DFT results

We ran DFT (r2SCAN) on CaAu in Cmcm and found that its mean atomic volume is 25.2 A^3/atom. When LaIr2Ga3 in Cmcm, no. 63 is calculated with DFT (r2SCAN), the mean atomic volume is 18.3 A^3/atom.